DFT results

r2SCAN run on monoclinic CdZnMg₂TeSe₃ (Cm, #8) finished: E_f = -1.01 eV/atom
PET-OMat-S (machine-learned potential) run on CaMgAu4In2 (R-3m) finished: E_f = -0.51 eV/atom